crystal	case	theory	remark	segregation energy relative to a substitutional site in bulk Ir (negative = favorable segregation) [eV]
Zn at the Σ9 (114)[1-10] symmetric tilt grain boundary in fcc Ir	substituting on the most open Ir site, one solute atom per 1.25 nm²	r2SCAN	this method missed its lab check	-0.42